Calculated properties

Task: estimate the B2GP-PLYP-D3(BJ)//ωB97X-D3(BJ) result for dissociative electron ionisation of an isolated SbH₂(NH₂) molecule giving neutral SbH(NH₂), H⁺ and 2 outgoing electrons (remark: not checked against measurements).
Answer: thermochemical threshold energy at 0 K 16.18 eV

Q: What does r2SCAN-D4//ωB97X-D3(BJ) give for dissociative electron ionisation of an isolated BCl(NH₃) molecule giving neutral B(NH₃), Cl⁺ and 2 outgoing electrons (remark: not checked against measurements)?
A: The thermochemical threshold energy at 0 K is 17.89 eV.

Task: estimate the PBE0-D3(BJ)//ωB97X-D3(BJ) result for the gas-phase dissociative ionization e⁻ + SiF3(SMe) → SiF3⁺ + SMe + 2 e⁻ (remark: not checked against measurements).
Answer: thermochemical threshold energy at 0 K 13.11 eV

Task: estimate the ωB97M-V//ωB97X-D3(BJ) result for the gas-phase dissociative ionization e⁻ + BMe(NH2) → BMe⁺ + NH2 + 2 e⁻ (remark: not checked against measurements).
Answer: thermochemical threshold energy at 0 K 13.28 eV

Q: What does ωB97M-V//ωB97X-D3(BJ) give for the gas-phase dissociative ionization e⁻ + AlHPh → AlH⁺ + Ph + 2 e⁻ (remark: not checked against measurements)?
A: The thermochemical threshold energy at 0 K is 10.47 eV.

Task: estimate the CCSD(T)//ωB97X-D3(BJ) result for the gas-phase dissociative ionization e⁻ + CF3CH=CHF → CF3 + CHF=CH⁺ (rearranged) + 2 e⁻ (parent molecule: (E)-1,3,3,3-tetrafluoropropene).
Answer: thermochemical threshold energy at 0 K 13.49 eV

Task: estimate the B2GP-PLYP-D3(BJ)//ωB97X-D3(BJ) result for the gas-phase dissociative electron attachment e⁻ + Ta(NtBu)H3 → TaH3 + NtBu⁻ (remark: not checked against measurements).
Answer: thermochemical threshold energy at 0 K 6.75 eV

Task: estimate the r2SCAN-D4//ωB97X-D3(BJ) result for the gas-phase dissociative ionization e⁻ + V(OH)4 → V(OH)3 + OH⁺ + 2 e⁻ (remark: not checked against measurements).
Answer: thermochemical threshold energy at 0 K 17.18 eV